formula & functional & molecular dipole [D] & ε$_{HOMO}$ [eV] & calculated ΔE$_{HOMO}$-LUMO [eV] & zero-point correction [kJ/mol] & standard molar entropy at 298 K [J/(mol K)] & harmonic ν̃ of the most intense IR band [cm-1] \\
\hline
gaseous [Lu(NEtMe)3]2 & PBE0-D3(BJ) & 1.58 & -5.29 & 4.83 & 1724.5 & 998 & 2936 \\